| crystal | symmetry | method | lowest optical phonon frequency at Γ (imaginary shown as negative) [cm⁻¹] |
|---|---|---|---|
| AgAuTa | P4/nmm | PET-MAD-S 1.6 (machine-learned potential) | 38.01 |
| Cu$_2$BeBr$_4$ | I$\bar{4}$2m | DFT-PBEsol | 52.10 |
| NiCo$_4$ | C2/m | MEAM (force field) | 167.3 |
| NiRh$_5$Ir$_4$ | P4/mmm | DFT-PBEsol | 58.44 |